Calculated properties

orthorhombic Ni6WNb in Pmm2, no. 25; r²SCAN; ρ 11.07 g/cc; energy above the lowest-energy combination of other phases -5 meV per atom; cohesion energy 5.47 eV/atom; density of states at the Fermi level 0.58 per eV per atom
monoclinic NiMnSi2 in P21, no. 4; r²SCAN; ρ 6.26 g/cc; energy above the lowest-energy combination of other phases 29 meV per atom; cohesion energy 4.69 eV/atom; density of states at the Fermi level 0.18 per eV per atom
rhombohedral Ti2CN in R-3m, no. 166; r²SCAN; ρ 5.16 g/cc; energy above the lowest-energy combination of other phases 8 meV per atom; cohesion energy 6.93 eV/atom; density of states at the Fermi level 0.33 per eV per atom
orthorhombic InHg2Ac in Cmcm, no. 63; r2SCAN+rVV10; ρ 11.17 g/cc; energy above the lowest-energy combination of other phases 36 meV per atom; cohesion energy 2.51 eV/atom; density of states at the Fermi level 0.50 per eV per atom
monoclinic CdK4O3 in Cc, no. 9; r²SCAN; ρ 2.99 g/cc; energy above the lowest-energy combination of other phases 39 meV per atom; cohesion energy 2.86 eV/atom
BaYCuS3 in Cmcm; r²SCAN; ρ 4.61 g/cc; energy above the lowest-energy combination of other phases -59 meV per atom; cohesion energy 5.14 eV/atom
GdTiSbO6 in P312; r2SCAN+U; ρ 6.09 g/cc; energy above the lowest-energy combination of other phases 14 meV per atom
CrB-type AlZr in Cmcm, no. 63; r²SCAN; ρ 5.00 g/cc; energy above the lowest-energy combination of other phases 22 meV per atom; cohesion energy 5.16 eV/atom; density of states at the Fermi level 0.58 per eV per atom; vs experiment: density = 5.022 g/cm³ (X-ray density)
Th4ZnGa3 in Amm2; r²SCAN; ρ 9.71 g/cc; energy above the lowest-energy combination of other phases 6 meV per atom; cohesion energy 4.72 eV/atom; density of states at the Fermi level 0.62 per eV per atom
RbCr3S5 in C2/m; r²SCAN; ρ 3.78 g/cc; energy above the lowest-energy combination of other phases -14 meV per atom; cohesion energy 4.07 eV/atom
Ca3ZnO in Pm-3m; r2SCAN+rVV10; ρ 3.06 g/cc; energy above the lowest-energy combination of other phases 53 meV per atom; cohesion energy 3.59 eV/atom; density of states at the Fermi level 0.52 per eV per atom
tetragonal ZnCdMg2Se4 in I-42m, no. 121; r²SCAN; ρ 4.34 g/cc; energy above the lowest-energy combination of other phases 10 meV per atom; cohesion energy 3.14 eV/atom
rhombohedral Al6C3N2 in R-3m, no. 166; r2SCAN+rVV10; ρ 3.05 g/cc; energy above the lowest-energy combination of other phases 102 meV per atom; cohesion energy 5.67 eV/atom; vs experiment: density = 3.076 g/cm³ (X-ray density, X-ray diffraction)
monoclinic CuSbS3 in Cc, no. 9; r2SCAN+rVV10; ρ 4.14 g/cc; energy above the lowest-energy combination of other phases 162 meV per atom; cohesion energy 3.36 eV/atom
rhombohedral Ge2Te3 in R-3, no. 148; rev-vdW-DF2; ρ 5.35 g/cc; energy above the lowest-energy combination of other phases 101 meV per atom
BaMg3GeN4 in Cm; r²SCAN; ρ 4.58 g/cc; energy above the lowest-energy combination of other phases 17 meV per atom; cohesion energy 4.16 eV/atom